Simulation summary

| Formula | Case | Functional | Remark | C_Q (e²qQ/h) of ¹⁷O [MHz] |
|---|---|---|---|---|
| a-In–Ga–Zn–O with cation ratio In:Ga:Zn = 2:1:2 | O atom (bonded to 1 In and 3 Zn; 2.84 Å from the defect) at an O vacancy (charge 0; the missing O was bonded to 1 In and 3 Zn; nearest metals Zn at 1.5 Å, In at 1.9 Å, Zn at 2.3 Å, Zn at 2.5 Å and Zn at 3.7 Å) | HSE06 on r2SCAN geometries | such values missed their lab check; a learned potential made the glass | 4.98 |